WMoIrAl in Pmmm; PBEsol; longitudinal speed of sound in a polycrystal 5.398 km/s; transverse speed of sound in a polycrystal 2.759 km/s; elastic Debye temperature 376.1 K
Pd7In in Fm-3m; PET-MAD-S 1.6 (machine-learned potential); longitudinal speed of sound in a polycrystal 4.282 km/s; transverse speed of sound in a polycrystal 1.909 km/s; elastic Debye temperature 257.8 K